formula & symmetry & method & remark & relative energy vs. the Pccn polymorph [meV atom⁻¹] \\
\hline
MnLiF3 & R-3c, No. 167 & r2SCAN & not the ground state; doubtful: it includes the strain energy of another functional's geometry & 19.69 \\
GeO2 & Fm-3m, No. 225 & PBE+D3(BJ) & doubtful: it includes the strain energy of another functional's geometry & 523.1 \\